Computed values

| Formula | Symmetry | Case | Theory | Remark | Result |
|---|---|---|---|---|---|
| orthorhombic WMg3N4 | Pmn21, orthorhombic | temperature: 300, grain: 20, mass of: W, mass: 24.3 | Boltzmann equation in r2SCAN, with W's mass set to 24.3 | - | orientation-averaged phonon thermal conductivity at 300 K from the Boltzmann transport equation using r²SCAN and a modified mass for one element 43.93 W m⁻¹ K⁻¹; largest principal value of the r2SCAN BTE lattice thermal conductivity tensor at 300 K with the mass of one element artificially altered 47.27 W m⁻¹ K⁻¹; r2SCAN BTE phonon thermal conductivity κ_ph in the direction of poorest heat conduction at 300 K, with one element assigned a different mass 40.09 W m⁻¹ K⁻¹; κ_L,max/κ_L,min at 300 K (r²SCAN, BTE, mass of one element modified) 1.18; r2SCAN BTE isotope-pure κ_ph at T = 300 K, averaged over directions, with one element assigned a different mass 46.46 W m⁻¹ K⁻¹; average frequency-normalised phonon broadening at 300 K from Boltzmann transport in r2SCAN with a modified mass for one element 0.63 % |
| tetragonal Sn2ZnCaAs4 | I-4, tetragonal | temperature: 300, mass of: Ca, mass: 24.3 | Boltzmann equation in r2SCAN+rVV10, with Ca's mass set to 24.3 | - | orientation-averaged phonon thermal conductivity at 300 K from the Boltzmann transport equation using r²SCAN and a modified mass for one element 1.62 W m⁻¹ K⁻¹; largest principal value of the r2SCAN BTE lattice thermal conductivity tensor at 300 K with the mass of one element artificially altered 1.70 W m⁻¹ K⁻¹; r2SCAN BTE phonon thermal conductivity κ_ph in the direction of poorest heat conduction at 300 K, with one element assigned a different mass 1.48 W m⁻¹ K⁻¹; κ_L,max/κ_L,min at 300 K (r²SCAN, BTE, mass of one element modified) 1.15; r2SCAN BTE isotope-pure κ_ph at T = 300 K, averaged over directions, with one element assigned a different mass 1.63 W m⁻¹ K⁻¹; average frequency-normalised phonon broadening at 300 K from Boltzmann transport in r2SCAN with a modified mass for one element 2.31 % |
| Ca2Ge3O8 | C2/m | temperature: 300, mass of: Ge, mass: 118.7 | Boltzmann equation in r2SCAN, with Ge's mass set to 118.7 | - | orientation-averaged phonon thermal conductivity at 300 K from the Boltzmann transport equation using r²SCAN and a modified mass for one element 6.96 W m⁻¹ K⁻¹; largest principal value of the r2SCAN BTE lattice thermal conductivity tensor at 300 K with the mass of one element artificially altered 9.11 W m⁻¹ K⁻¹; r2SCAN BTE phonon thermal conductivity κ_ph in the direction of poorest heat conduction at 300 K, with one element assigned a different mass 5.70 W m⁻¹ K⁻¹; κ_L,max/κ_L,min at 300 K (r²SCAN, BTE, mass of one element modified) 1.60; r2SCAN BTE isotope-pure κ_ph at T = 300 K, averaged over directions, with one element assigned a different mass 7.05 W m⁻¹ K⁻¹; average frequency-normalised phonon broadening at 300 K from Boltzmann transport in r2SCAN with a modified mass for one element 2.57 % |
| La2Sn2O7 | Fd-3m | temperature: 300, grain: 20, mass of: O, mass: 4.0 | Boltzmann equation in r2SCAN, with O's mass set to 4 | - | orientation-averaged phonon thermal conductivity at 300 K from the Boltzmann transport equation using r²SCAN and a modified mass for one element 12.03 W m⁻¹ K⁻¹; largest principal value of the r2SCAN BTE lattice thermal conductivity tensor at 300 K with the mass of one element artificially altered 12.03 W m⁻¹ K⁻¹; r2SCAN BTE phonon thermal conductivity κ_ph in the direction of poorest heat conduction at 300 K, with one element assigned a different mass 12.03 W m⁻¹ K⁻¹; κ_L,max/κ_L,min at 300 K (r²SCAN, BTE, mass of one element modified) 1.00; r2SCAN BTE isotope-pure κ_ph at T = 300 K, averaged over directions, with one element assigned a different mass 12.26 W m⁻¹ K⁻¹; average frequency-normalised phonon broadening at 300 K from Boltzmann transport in r2SCAN with a modified mass for one element 1.40 % |
| trigonal AlGaCu2O4 | P-3m1, trigonal | temperature: 300, mass of: Cu, mass: 107.9 | Boltzmann equation in r2SCAN, with Cu's mass set to 107.9 | - | orientation-averaged phonon thermal conductivity at 300 K from the Boltzmann transport equation using r²SCAN and a modified mass for one element 39.18 W m⁻¹ K⁻¹; largest principal value of the r2SCAN BTE lattice thermal conductivity tensor at 300 K with the mass of one element artificially altered 53.06 W m⁻¹ K⁻¹; r2SCAN BTE phonon thermal conductivity κ_ph in the direction of poorest heat conduction at 300 K, with one element assigned a different mass 32.24 W m⁻¹ K⁻¹; κ_L,max/κ_L,min at 300 K (r²SCAN, BTE, mass of one element modified) 1.65; r2SCAN BTE isotope-pure κ_ph at T = 300 K, averaged over directions, with one element assigned a different mass 39.96 W m⁻¹ K⁻¹; average frequency-normalised phonon broadening at 300 K from Boltzmann transport in r2SCAN with a modified mass for one element 1.80 % |
| rhombohedral In4CdP4S | R3m, rhombohedral | temperature: 300, grain: 20, mass of: Cd, mass: 24.0 | Boltzmann equation in r2SCAN+rVV10, with Cd's mass set to 24 | - | orientation-averaged phonon thermal conductivity at 300 K from the Boltzmann transport equation using r²SCAN and a modified mass for one element 23.17 W m⁻¹ K⁻¹; largest principal value of the r2SCAN BTE lattice thermal conductivity tensor at 300 K with the mass of one element artificially altered 27.33 W m⁻¹ K⁻¹; r2SCAN BTE phonon thermal conductivity κ_ph in the direction of poorest heat conduction at 300 K, with one element assigned a different mass 14.84 W m⁻¹ K⁻¹; κ_L,max/κ_L,min at 300 K (r²SCAN, BTE, mass of one element modified) 1.84; r2SCAN BTE isotope-pure κ_ph at T = 300 K, averaged over directions, with one element assigned a different mass 23.28 W m⁻¹ K⁻¹; average frequency-normalised phonon broadening at 300 K from Boltzmann transport in r2SCAN with a modified mass for one element 0.74 % |
| chalcopyrite AlCuS2 | I-42d, tetragonal | temperature: 300, mass of: Al, mass: 150.0 | Boltzmann equation in r2SCAN, with Al's mass set to 150 | - | orientation-averaged phonon thermal conductivity at 300 K from the Boltzmann transport equation using r²SCAN and a modified mass for one element 13.12 W m⁻¹ K⁻¹; largest principal value of the r2SCAN BTE lattice thermal conductivity tensor at 300 K with the mass of one element artificially altered 14.19 W m⁻¹ K⁻¹; r2SCAN BTE phonon thermal conductivity κ_ph in the direction of poorest heat conduction at 300 K, with one element assigned a different mass 12.59 W m⁻¹ K⁻¹; κ_L,max/κ_L,min at 300 K (r²SCAN, BTE, mass of one element modified) 1.13; r2SCAN BTE isotope-pure κ_ph at T = 300 K, averaged over directions, with one element assigned a different mass 13.18 W m⁻¹ K⁻¹; average frequency-normalised phonon broadening at 300 K from Boltzmann transport in r2SCAN with a modified mass for one element 1.14 % |
| LuSnSbO6 | P312 | temperature: 300, grain: 20, mass of: Sn, mass: 69.7 | Boltzmann equation in r2SCAN, with Sn's mass set to 69.7 | - | orientation-averaged phonon thermal conductivity at 300 K from the Boltzmann transport equation using r²SCAN and a modified mass for one element 13.76 W m⁻¹ K⁻¹; largest principal value of the r2SCAN BTE lattice thermal conductivity tensor at 300 K with the mass of one element artificially altered 14.56 W m⁻¹ K⁻¹; r2SCAN BTE phonon thermal conductivity κ_ph in the direction of poorest heat conduction at 300 K, with one element assigned a different mass 12.18 W m⁻¹ K⁻¹; κ_L,max/κ_L,min at 300 K (r²SCAN, BTE, mass of one element modified) 1.20; r2SCAN BTE isotope-pure κ_ph at T = 300 K, averaged over directions, with one element assigned a different mass 13.84 W m⁻¹ K⁻¹; average frequency-normalised phonon broadening at 300 K from Boltzmann transport in r2SCAN with a modified mass for one element 0.86 % |
| tetragonal BiBa2H | P4/nmm, tetragonal | temperature: 300, mass of: H, mass: 35.0 | Boltzmann equation in r2SCAN, with H's mass set to 35 | - | orientation-averaged phonon thermal conductivity at 300 K from the Boltzmann transport equation using r²SCAN and a modified mass for one element 1.61 W m⁻¹ K⁻¹; largest principal value of the r2SCAN BTE lattice thermal conductivity tensor at 300 K with the mass of one element artificially altered 1.79 W m⁻¹ K⁻¹; r2SCAN BTE phonon thermal conductivity κ_ph in the direction of poorest heat conduction at 300 K, with one element assigned a different mass 1.25 W m⁻¹ K⁻¹; κ_L,max/κ_L,min at 300 K (r²SCAN, BTE, mass of one element modified) 1.43; r2SCAN BTE isotope-pure κ_ph at T = 300 K, averaged over directions, with one element assigned a different mass 1.61 W m⁻¹ K⁻¹; average frequency-normalised phonon broadening at 300 K from Boltzmann transport in r2SCAN with a modified mass for one element 1.73 % |
| LiAlTe2 | I-42d | temperature: 300, mass of: Li, mass: 63.5 | Boltzmann equation in r2SCAN, with Li's mass set to 63.5 | - | orientation-averaged phonon thermal conductivity at 300 K from the Boltzmann transport equation using r²SCAN and a modified mass for one element 3.77 W m⁻¹ K⁻¹; largest principal value of the r2SCAN BTE lattice thermal conductivity tensor at 300 K with the mass of one element artificially altered 4.20 W m⁻¹ K⁻¹; r2SCAN BTE phonon thermal conductivity κ_ph in the direction of poorest heat conduction at 300 K, with one element assigned a different mass 3.56 W m⁻¹ K⁻¹; κ_L,max/κ_L,min at 300 K (r²SCAN, BTE, mass of one element modified) 1.18; r2SCAN BTE isotope-pure κ_ph at T = 300 K, averaged over directions, with one element assigned a different mass 3.84 W m⁻¹ K⁻¹; average frequency-normalised phonon broadening at 300 K from Boltzmann transport in r2SCAN with a modified mass for one element 1.20 % |
| monoclinic ScYSiO5 | C2/c, monoclinic | temperature: 300, mass of: Y, mass: 45.0 | Boltzmann equation in r2SCAN, with Y's mass set to 45 | - | orientation-averaged phonon thermal conductivity at 300 K from the Boltzmann transport equation using r²SCAN and a modified mass for one element 4.74 W m⁻¹ K⁻¹; largest principal value of the r2SCAN BTE lattice thermal conductivity tensor at 300 K with the mass of one element artificially altered 4.91 W m⁻¹ K⁻¹; r2SCAN BTE phonon thermal conductivity κ_ph in the direction of poorest heat conduction at 300 K, with one element assigned a different mass 4.61 W m⁻¹ K⁻¹; κ_L,max/κ_L,min at 300 K (r²SCAN, BTE, mass of one element modified) 1.06; r2SCAN BTE isotope-pure κ_ph at T = 300 K, averaged over directions, with one element assigned a different mass 4.74 W m⁻¹ K⁻¹; average frequency-normalised phonon broadening at 300 K from Boltzmann transport in r2SCAN with a modified mass for one element 1.76 % |
| SiS2 | Fd-3m | temperature: 300, mass of: Si, mass: 72.6 | Boltzmann equation in r2SCAN, with Si's mass set to 72.6 | - | orientation-averaged phonon thermal conductivity at 300 K from the Boltzmann transport equation using r²SCAN and a modified mass for one element 9.38 W m⁻¹ K⁻¹; largest principal value of the r2SCAN BTE lattice thermal conductivity tensor at 300 K with the mass of one element artificially altered 9.38 W m⁻¹ K⁻¹; r2SCAN BTE phonon thermal conductivity κ_ph in the direction of poorest heat conduction at 300 K, with one element assigned a different mass 9.38 W m⁻¹ K⁻¹; κ_L,max/κ_L,min at 300 K (r²SCAN, BTE, mass of one element modified) 1.00; r2SCAN BTE isotope-pure κ_ph at T = 300 K, averaged over directions, with one element assigned a different mass 9.49 W m⁻¹ K⁻¹; average frequency-normalised phonon broadening at 300 K from Boltzmann transport in r2SCAN with a modified mass for one element 1.35 % |
| NdYI3 | C2/m | temperature: 300, mass of: I, mass: 35.5 | Boltzmann equation in r2SCAN+rVV10, with I's mass set to 35.5 | - | orientation-averaged phonon thermal conductivity at 300 K from the Boltzmann transport equation using r²SCAN and a modified mass for one element 2.91 W m⁻¹ K⁻¹; largest principal value of the r2SCAN BTE lattice thermal conductivity tensor at 300 K with the mass of one element artificially altered 5.33 W m⁻¹ K⁻¹; r2SCAN BTE phonon thermal conductivity κ_ph in the direction of poorest heat conduction at 300 K, with one element assigned a different mass 0.78 W m⁻¹ K⁻¹; κ_L,max/κ_L,min at 300 K (r²SCAN, BTE, mass of one element modified) 6.81; r2SCAN BTE isotope-pure κ_ph at T = 300 K, averaged over directions, with one element assigned a different mass 2.94 W m⁻¹ K⁻¹; average frequency-normalised phonon broadening at 300 K from Boltzmann transport in r2SCAN with a modified mass for one element 1.49 % |
| trigonal PbBaTeO6 | P312, trigonal | temperature: 300, grain: 20, mass of: Pb, mass: 72.6 | Boltzmann equation in r2SCAN, with Pb's mass set to 72.6 | - | orientation-averaged phonon thermal conductivity at 300 K from the Boltzmann transport equation using r²SCAN and a modified mass for one element 4.11 W m⁻¹ K⁻¹; largest principal value of the r2SCAN BTE lattice thermal conductivity tensor at 300 K with the mass of one element artificially altered 4.67 W m⁻¹ K⁻¹; r2SCAN BTE phonon thermal conductivity κ_ph in the direction of poorest heat conduction at 300 K, with one element assigned a different mass 2.99 W m⁻¹ K⁻¹; κ_L,max/κ_L,min at 300 K (r²SCAN, BTE, mass of one element modified) 1.56; r2SCAN BTE isotope-pure κ_ph at T = 300 K, averaged over directions, with one element assigned a different mass 4.13 W m⁻¹ K⁻¹; average frequency-normalised phonon broadening at 300 K from Boltzmann transport in r2SCAN with a modified mass for one element 1.45 % |
| MgBeTe2 | I-42d | temperature: 300, mass of: Be, mass: 63.5 | Boltzmann equation in r2SCAN+rVV10, with Be's mass set to 63.5 | - | orientation-averaged phonon thermal conductivity at 300 K from the Boltzmann transport equation using r²SCAN and a modified mass for one element 13.20 W m⁻¹ K⁻¹; largest principal value of the r2SCAN BTE lattice thermal conductivity tensor at 300 K with the mass of one element artificially altered 13.24 W m⁻¹ K⁻¹; r2SCAN BTE phonon thermal conductivity κ_ph in the direction of poorest heat conduction at 300 K, with one element assigned a different mass 13.10 W m⁻¹ K⁻¹; κ_L,max/κ_L,min at 300 K (r²SCAN, BTE, mass of one element modified) 1.01; r2SCAN BTE isotope-pure κ_ph at T = 300 K, averaged over directions, with one element assigned a different mass 13.69 W m⁻¹ K⁻¹; average frequency-normalised phonon broadening at 300 K from Boltzmann transport in r2SCAN with a modified mass for one element 0.63 % |
| monoclinic GaLa3Te2 | C2/m, monoclinic | temperature: 300, mass of: Te, mass: 50.0 | Boltzmann equation in r2SCAN, with Te's mass set to 50 | without scattering by electrons; metallic, and in good metals electrons carry most of the heat; the lattice part leaves out scattering by electrons, so may be too high | orientation-averaged phonon thermal conductivity at 300 K from the Boltzmann transport equation using r²SCAN and a modified mass for one element 7.94 W m⁻¹ K⁻¹; largest principal value of the r2SCAN BTE lattice thermal conductivity tensor at 300 K with the mass of one element artificially altered 8.59 W m⁻¹ K⁻¹; r2SCAN BTE phonon thermal conductivity κ_ph in the direction of poorest heat conduction at 300 K, with one element assigned a different mass 7.51 W m⁻¹ K⁻¹; κ_L,max/κ_L,min at 300 K (r²SCAN, BTE, mass of one element modified) 1.14; r2SCAN BTE isotope-pure κ_ph at T = 300 K, averaged over directions, with one element assigned a different mass 7.97 W m⁻¹ K⁻¹; a-axis lattice thermal conductivity κ_lat at 300 K with mass substitution on one element (r2SCAN, phonon BTE) 8.48 W m⁻¹ K⁻¹ |
| tetragonal InCuSiS4 | I-4, tetragonal | temperature: 300, mass of: Cu, mass: 107.9 | Boltzmann equation in r2SCAN+rVV10, with Cu's mass set to 107.9 | - | orientation-averaged phonon thermal conductivity at 300 K from the Boltzmann transport equation using r²SCAN and a modified mass for one element 5.90 W m⁻¹ K⁻¹; largest principal value of the r2SCAN BTE lattice thermal conductivity tensor at 300 K with the mass of one element artificially altered 7.12 W m⁻¹ K⁻¹; r2SCAN BTE phonon thermal conductivity κ_ph in the direction of poorest heat conduction at 300 K, with one element assigned a different mass 5.29 W m⁻¹ K⁻¹; κ_L,max/κ_L,min at 300 K (r²SCAN, BTE, mass of one element modified) 1.34; r2SCAN BTE isotope-pure κ_ph at T = 300 K, averaged over directions, with one element assigned a different mass 5.96 W m⁻¹ K⁻¹; average frequency-normalised phonon broadening at 300 K from Boltzmann transport in r2SCAN with a modified mass for one element 1.80 % |
| AcN | P63mc | temperature: 300, mass of: N, mass: 227.0 | Boltzmann equation in r2SCAN+rVV10, with N's mass set to 227 | - | orientation-averaged phonon thermal conductivity at 300 K from the Boltzmann transport equation using r²SCAN and a modified mass for one element 6.86 W m⁻¹ K⁻¹; largest principal value of the r2SCAN BTE lattice thermal conductivity tensor at 300 K with the mass of one element artificially altered 7.98 W m⁻¹ K⁻¹; r2SCAN BTE phonon thermal conductivity κ_ph in the direction of poorest heat conduction at 300 K, with one element assigned a different mass 6.31 W m⁻¹ K⁻¹; κ_L,max/κ_L,min at 300 K (r²SCAN, BTE, mass of one element modified) 1.26; r2SCAN BTE isotope-pure κ_ph at T = 300 K, averaged over directions, with one element assigned a different mass 6.87 W m⁻¹ K⁻¹; average frequency-normalised phonon broadening at 300 K from Boltzmann transport in r2SCAN with a modified mass for one element 1.31 % |
| GaGe2As | I-42d | temperature: 300, mass of: As, mass: 121.8 | Boltzmann equation in r2SCAN+rVV10, with As's mass set to 121.8 | - | orientation-averaged phonon thermal conductivity at 300 K from the Boltzmann transport equation using r²SCAN and a modified mass for one element 24.76 W m⁻¹ K⁻¹; largest principal value of the r2SCAN BTE lattice thermal conductivity tensor at 300 K with the mass of one element artificially altered 25.21 W m⁻¹ K⁻¹; r2SCAN BTE phonon thermal conductivity κ_ph in the direction of poorest heat conduction at 300 K, with one element assigned a different mass 23.84 W m⁻¹ K⁻¹; κ_L,max/κ_L,min at 300 K (r²SCAN, BTE, mass of one element modified) 1.06; r2SCAN BTE isotope-pure κ_ph at T = 300 K, averaged over directions, with one element assigned a different mass 25.73 W m⁻¹ K⁻¹; average frequency-normalised phonon broadening at 300 K from Boltzmann transport in r2SCAN with a modified mass for one element 0.50 % |
| Sc2TeSe2 | Immm | temperature: 300, mass of: Se, mass: 32.1 | Boltzmann equation in r2SCAN+rVV10, with Se's mass set to 32.1 | - | orientation-averaged phonon thermal conductivity at 300 K from the Boltzmann transport equation using r²SCAN and a modified mass for one element 7.17 W m⁻¹ K⁻¹; largest principal value of the r2SCAN BTE lattice thermal conductivity tensor at 300 K with the mass of one element artificially altered 8.33 W m⁻¹ K⁻¹; r2SCAN BTE phonon thermal conductivity κ_ph in the direction of poorest heat conduction at 300 K, with one element assigned a different mass 5.41 W m⁻¹ K⁻¹; κ_L,max/κ_L,min at 300 K (r²SCAN, BTE, mass of one element modified) 1.54; r2SCAN BTE isotope-pure κ_ph at T = 300 K, averaged over directions, with one element assigned a different mass 7.28 W m⁻¹ K⁻¹; average frequency-normalised phonon broadening at 300 K from Boltzmann transport in r2SCAN with a modified mass for one element 1.96 % |
| orthorhombic ZrCu2Cs2S4 | C222, orthorhombic | temperature: 300, mass of: S, mass: 127.6 | Boltzmann equation in r2SCAN+rVV10, with S's mass set to 127.6 | - | orientation-averaged phonon thermal conductivity at 300 K from the Boltzmann transport equation using r²SCAN and a modified mass for one element 1.10 W m⁻¹ K⁻¹; largest principal value of the r2SCAN BTE lattice thermal conductivity tensor at 300 K with the mass of one element artificially altered 1.28 W m⁻¹ K⁻¹; r2SCAN BTE phonon thermal conductivity κ_ph in the direction of poorest heat conduction at 300 K, with one element assigned a different mass 0.77 W m⁻¹ K⁻¹; κ_L,max/κ_L,min at 300 K (r²SCAN, BTE, mass of one element modified) 1.66; r2SCAN BTE isotope-pure κ_ph at T = 300 K, averaged over directions, with one element assigned a different mass 1.11 W m⁻¹ K⁻¹; average frequency-normalised phonon broadening at 300 K from Boltzmann transport in r2SCAN with a modified mass for one element 3.23 % |
| Mg2CdZn2S5 | I-4m2 | temperature: 300, mass of: Cd, mass: 200.6 | Boltzmann equation in r2SCAN, with Cd's mass set to 200.6 | - | orientation-averaged phonon thermal conductivity at 300 K from the Boltzmann transport equation using r²SCAN and a modified mass for one element 7.93 W m⁻¹ K⁻¹; largest principal value of the r2SCAN BTE lattice thermal conductivity tensor at 300 K with the mass of one element artificially altered 9.42 W m⁻¹ K⁻¹; r2SCAN BTE phonon thermal conductivity κ_ph in the direction of poorest heat conduction at 300 K, with one element assigned a different mass 4.93 W m⁻¹ K⁻¹; κ_L,max/κ_L,min at 300 K (r²SCAN, BTE, mass of one element modified) 1.91; r2SCAN BTE isotope-pure κ_ph at T = 300 K, averaged over directions, with one element assigned a different mass 8.26 W m⁻¹ K⁻¹; average frequency-normalised phonon broadening at 300 K from Boltzmann transport in r2SCAN with a modified mass for one element 1.40 % |
| wurtzite-stannite CdCu2GeS4 | Pmn21, orthorhombic | temperature: 300, mass of: Cu, mass: 6.9 | Boltzmann equation in r2SCAN+rVV10, with Cu's mass set to 6.9 | - | orientation-averaged phonon thermal conductivity at 300 K from the Boltzmann transport equation using r²SCAN and a modified mass for one element 5.62 W m⁻¹ K⁻¹; largest principal value of the r2SCAN BTE lattice thermal conductivity tensor at 300 K with the mass of one element artificially altered 6.39 W m⁻¹ K⁻¹; r2SCAN BTE phonon thermal conductivity κ_ph in the direction of poorest heat conduction at 300 K, with one element assigned a different mass 4.63 W m⁻¹ K⁻¹; κ_L,max/κ_L,min at 300 K (r²SCAN, BTE, mass of one element modified) 1.38; r2SCAN BTE isotope-pure κ_ph at T = 300 K, averaged over directions, with one element assigned a different mass 5.77 W m⁻¹ K⁻¹; average frequency-normalised phonon broadening at 300 K from Boltzmann transport in r2SCAN with a modified mass for one element 2.35 % |
| monoclinic Ca5P8 | C2/m, monoclinic | temperature: 300, grain: 50, mass of: Ca, mass: 15.0 | Boltzmann equation in r2SCAN, with Ca's mass set to 15 | - | orientation-averaged phonon thermal conductivity at 300 K from the Boltzmann transport equation using r²SCAN and a modified mass for one element 7.44 W m⁻¹ K⁻¹; largest principal value of the r2SCAN BTE lattice thermal conductivity tensor at 300 K with the mass of one element artificially altered 8.46 W m⁻¹ K⁻¹; r2SCAN BTE phonon thermal conductivity κ_ph in the direction of poorest heat conduction at 300 K, with one element assigned a different mass 6.75 W m⁻¹ K⁻¹; κ_L,max/κ_L,min at 300 K (r²SCAN, BTE, mass of one element modified) 1.25; r2SCAN BTE isotope-pure κ_ph at T = 300 K, averaged over directions, with one element assigned a different mass 7.47 W m⁻¹ K⁻¹; average frequency-normalised phonon broadening at 300 K from Boltzmann transport in r2SCAN with a modified mass for one element 1.20 % |